Simulation summary

| Compound | Space group | Functional | Remark | Result |
|---|---|---|---|---|
| Y3GaSi3 | Imm2 | DFT-r2SCAN | - | second-order elastic constant C44 61.4 GPa; second-order elastic constant C55 62.8 GPa; second-order elastic constant C66 90.1 GPa |
| WMo₃ | C2/m | DFT-r2SCAN | - | second-order elastic constant C46 -0.2 GPa |
| LaCuAl | P6̄2m | DFT-r2SCAN | - | second-order elastic constant C11 83.8 GPa; second-order elastic constant C12 33.9 GPa; second-order elastic constant C13 71.0 GPa; second-order elastic constant C33 110 GPa; second-order elastic constant C44 47.1 GPa |
| Y₂CoCrO₆ | P2₁/c | r2SCAN+U | - | second-order elastic constant C11 315 GPa; second-order elastic constant C12 162 GPa; second-order elastic constant C13 125 GPa; second-order elastic constant C22 315 GPa; second-order elastic constant C23 131 GPa; second-order elastic constant C33 359 GPa |
| MgNiIr | Imma | DFT-r2SCAN | - | second-order elastic constant C44 90.2 GPa; second-order elastic constant C55 110 GPa; second-order elastic constant C66 61.0 GPa |
| Cs₅Nb₂S₄Cl₉ | Immm | r2SCAN+rVV10 | - | second-order elastic constant C44 13.6 GPa; second-order elastic constant C55 5.8 GPa; second-order elastic constant C66 6.3 GPa |
| SrCaCoN₂ | C2/m | DFT-r2SCAN | - | second-order elastic constant C11 76.5 GPa; second-order elastic constant C12 56.4 GPa; second-order elastic constant C13 10.4 GPa; second-order elastic constant C22 162 GPa; second-order elastic constant C23 44.4 GPa; second-order elastic constant C33 153 GPa |
| TlBiO2 | C2/c | r2SCAN+rVV10 | - | second-order elastic constant C11 52.5 GPa; second-order elastic constant C12 16.0 GPa; second-order elastic constant C13 47.7 GPa; second-order elastic constant C22 21.7 GPa; second-order elastic constant C23 15.9 GPa; second-order elastic constant C33 61.7 GPa |
| ScTi₃As₂ | I4mm | DFT-r2SCAN | - | second-order elastic constant C11 185 GPa; second-order elastic constant C12 96.0 GPa; second-order elastic constant C13 75.8 GPa; second-order elastic constant C33 259 GPa; second-order elastic constant C44 75.2 GPa; second-order elastic constant C66 113 GPa |
| Y₃Ni₂Al₉ | Immm | DFT-r2SCAN | - | second-order elastic constant C11 191 GPa; second-order elastic constant C12 59.8 GPa; second-order elastic constant C13 53.6 GPa; second-order elastic constant C22 153 GPa; second-order elastic constant C23 44.1 GPa; second-order elastic constant C33 174 GPa |
| ZrInBi | I4/mmm | r2SCAN+rVV10 | - | second-order elastic constant C11 88.5 GPa; second-order elastic constant C12 77.7 GPa; second-order elastic constant C13 48.3 GPa; second-order elastic constant C33 145 GPa; second-order elastic constant C44 31.9 GPa; second-order elastic constant C66 56.3 GPa |
| Ba₇Pd₂In₂ | Cmmm | DFT-r2SCAN | elastically unstable | second-order elastic constant C44 9.3 GPa; second-order elastic constant C55 -9.6 GPa; second-order elastic constant C66 9.0 GPa |